First-principles data

When Si2S3 (R-3) (on the lattice of Ge2S3) is calculated with HSE06 hybrid DFT, the calculated smallest direct gap is 1.142 eV. We ran BEEF-vdW on tetragonal CoPd₂Ni₉ (I4/mmm) (I4/mmm configuration, 56% heteroatomic pairs) and found that its density of states within about 0.4 eV of the Fermi level is 1.403 states/eV per atom, its spin polarisation near the Fermi level is -69.81 % and its largest spin moment on one atom is 1.828 μB. When tetragonal NbFeIr₂ (P4/mmm) is calculated with GGA-PBEsol, the longitudinal speed of sound in a polycrystal is 5.707 km/s, the transverse speed of sound in a polycrystal is 3.296 km/s and the elastic Debye temperature is 453.9 K. We ran GGA-PBEsol on MnIr2Sn (Fm-3m) and found that its density of states within about 0.2 eV of the Fermi level is 0.499 states/eV per atom, its mean Fermi velocity is 3.669 10⁵ m/s, its spin polarisation near the Fermi level is 16.61 % and its largest spin moment on one atom is 3.703 μB. We ran r2SCAN-L on tetragonal HfRuRhIn (P4/nmm) (remark: doubtful: it includes the strain energy of another functional's geometry) and found that its energy relative to the F-43m order is -10.73 meV/atom. We ran r2SCAN meta-GGA on cubic V₃Fe (Pm3̄n) (in the V₃Rh lattice) and found that its mean distance to the nearest neighbour is 2.446 Å and its mean distance from the Fe site to its 12 nearest neighbours is 2.657 Å. When rhombohedral NaLuTe₂ (R3̄m) is calculated with CAM-B3LYP+SOC, the calculated band gap is 4.24 eV. When Ti3Rh2Cu2Al (Pmm2) (+1.6% biaxial strain in the (001) plane) is calculated with GGA-PBEsol, the density of states within about 0.2 eV of the Fermi level is 0.919 states/eV per atom, the energy relative to the unstrained cell is 1.062 meV/atom and the mean in-plane stress, positive in tension is 0.929 GPa.